First-principles data

r2SCAN+rVV10 run on MnTeMoO6, neutral O vacancy (site 3 of 3) in a sheet, 36-atom supercell finished: net spin moment of the cell = 20 μB, largest spin moment on one atom = 4.335 μB
r2SCAN+rVV10 run on MnBiSe2I (space group C2/m, monoclinic), Pb-for-Bi substitution, on 1 of 6 sublattice sites (remark: not the ground state) finished: net spin moment of the cell = 29 μB, largest spin moment on one atom = 4.543 μB
r2SCAN+rVV10 run on fergusonite LuNbO4 (space group C2/c), Ru substituting for Nb, 12.5% Ru finished: net spin moment of the cell = 1 μB, largest spin moment on one atom = 0.536 μB
r2SCAN meta-GGA run on InMoO4F (space group C2/m, monoclinic), As-for-O substitution (site 3 of 3), on 1 of 16 sublattice sites finished: net spin moment of the cell = 1 μB, largest spin moment on one atom = 0.418 μB
r2SCAN meta-GGA run on ZnIn2S2Se2 (space group P1, triclinic), As-for-S substitution (site 2 of 2), on 1 of 10 sublattice sites finished: net spin moment of the cell = 1 μB, largest spin moment on one atom = 0.422 μB
r2SCAN meta-GGA run on ZnCr2SnO6 (space group R3, rhombohedral), N-for-O substitution (site 2 of 2), on 1 of 24 sublattice sites finished: net spin moment of the cell = 23 μB, largest spin moment on one atom = 2.590 μB
r2SCAN meta-GGA run on MnZnCr4S8 (space group F-43m), neutral Zn-on-Cr antisite, 28-atom cell (remark: doubtful: the moment doesn't fit the electron count, so bands are partly filled on this k-mesh) finished: net spin moment of the cell = 11.78 μB, largest spin moment on one atom = 4.094 μB
r2SCAN meta-GGA run on CoTeBr (space group Cm, monoclinic), neutral Te vacancy, 36-atom supercell (remark: doubtful) finished: net spin moment of the cell = 4 μB, largest spin moment on one atom = 1.689 μB
SOGGA run on Ba3Au2Zn2As4 (space group P-3m1, trigonal), Co-for-Au substitution, on 1 of 6 sublattice sites (remark: doubtful: the moment doesn't fit the electron count, so bands are partly filled on this k-mesh) finished: net spin moment of the cell = 1.556 μB, largest spin moment on one atom = 1.299 μB
rVV10 run on zinc telluride (ZnTe) (space group R-3m, rhombohedral), neutral Zn vacancy, 28-atom supercell (remark: doubtful) finished: net spin moment of the cell = 0.139 μB, largest spin moment on one atom = 0.012 μB
HISS run on Mg2VO4 (space group Fd-3m), Ag substituting for V, 1 in 4 (remark: doubtful) finished: net spin moment of the cell = 2 μB
DFT-LDA run on In3GaAl4N8 (space group P3m1), neutral Li interstitial, 48-atom cell (remark: doubtful) finished: net spin moment of the cell = 0.124 μB, largest spin moment on one atom = 0.008 μB